First-principles data

Crystal; Space group; System; Method; Remark; Surface formation energy [J m⁻²]
ZnFe(110); P4/mmm; 10.7 Å thick; MACE-MPA-0 (machine-learned potential); -; 1.49
ZnPd2Fe(110); P4/mmm; 3.9 Å thick; HSE; doubtful: it includes the strain energy of another functional's geometry; 1.45
cadmium diarsenide(001); P41212; 10.3 Å thick; r²SCAN; -; 0.35
La2CaP(11-20); R-3m; 6.0 Å thick; vdW-DF-C09; doubtful: it includes the strain energy of another functional's geometry; 1.00